Within DFT-r2SCAN, ZrCuGe in Pnma, orthorhombic (face: (2 1 0), rich: Ge) is found to have a surface energy of the lowest termination of (210) at the Ge-rich limit of 1.36 J/m² and a work function of the lowest termination of (210) at the Ge-rich limit of 4.74 eV.